First-principles data

An O atom (bonded to 1 Ga and 2 Zn; 3.97 Å from the defect) at interstitial H (charge -1; as a hydroxyl; nearest metals Ga at 2.5 Å, Zn at 2.5 Å, Ga at 2.6 Å, In at 3.0 Å and Zn at 3.4 Å) in amorphous InGaZnO_x (In/Ga/Zn molar ratio 1/3/2) was studied in r2SCAN meta-GGA (remark: not checked against measurements; a learned potential made the glass; metals trap two of the electrons, and in HSE06 such forms are almost never as stable as charge +1; without the cell's charged background, about 0.2 eV higher per unit of positive charge; with the core hole its sign may differ), where its initial-state O 1s binding-energy shift (relative to its element's mean in the defect-free film) equals -0.29 eV and its initial-state O 1s binding-energy shift (relative to the same atom without the defect) equals -0.06 eV.